First-principles data

Q: What does PBEsol give for trigonal HgCd₃S₃Se [P3m1]?
A: The density is 5.732 g/cm³, the mean distance to the nearest neighbour is 2.545 Å, the lattice constant a is 4.182 Å, the lattice constant c is 13.63 Å and the mean distance from the Cd site to its 4 nearest neighbours is 2.563 Å.

Q: What does PBE give for skutterudite NiSb₃ (in the RhSb₃ lattice)?
A: The density of states within about 0.4 eV of the Fermi level is 0.536 states/eV per atom.

Q: What does PBE give for rhombohedral Li₂Zn₂PAs [R3m] (under biaxial strain of +3.6% in the (0001) plane, other dimensions fixed)?
A: The mean distance to the nearest neighbour is 2.544 Å, the shortest distance from Zn to its first shell of neighbours is 2.484 Å and the longest distance from Zn to its first shell of neighbours is 3.018 Å.

Q: What does PBE0@PBE give for an atomically thin sheet of BO₂N (uniaxial strain of +1% in the sheet plane, transverse to the shortest primitive vector, no Poisson relaxation)?
A: The theoretical band gap is 3.23 eV.

Q: What does PBE give for ZnAl2O4 spinel [Fd-3m] (-3% biaxial strain in the (001) plane)?
A: The static permittivity is 8.9.
In experiments on unstrained ZnAl2O4 (spinel, Fd-3m), the static permittivity is 8.5 (ceramic, at microwave frequency).

Task: estimate the PBEsol result for Cd3SiO5 [P4/nmm] (+1% biaxial strain in the (001) plane) (remark: doubtful).
Answer: hole mass (harmonic mean over directions) 1.149 m_e

Task: estimate the r²SCAN result for monoclinic Ti₄AlSi₃ [Pm] ((010) plane strained biaxially by -0.8%).
Answer: volume 15.1 Å³/atom

Q: What does LDA give for Sn4S5Se3 [P3m1] (+2% biaxial strain in the (0001) plane)?
A: The volume is 23.2 Å³/atom.

Task: estimate the PBEsol result for Ga2AlP3 [I-4m2] (+2% biaxial strain in the (110) plane).
Answer: volume 20.6 Å³/atom

Q: What does PET-OMat-S (machine-learned potential) give for hexagonal Sn₃Sb₄ [P6₃/m]?
A: The volume is 38.9 Å³/atom.

Task: estimate the rSCAN result for tetragonal InLiO [P4/mmm] ((110) plane strained biaxially by +1.5%).
Answer: volume 13.4 Å³/atom

Q: What does SevenNet-l3i5 (machine-learned potential) give for tetragonal Y₂AgCuCl₈ [P4̄]?
A: The elastic constant C44 is 4.52 GPa.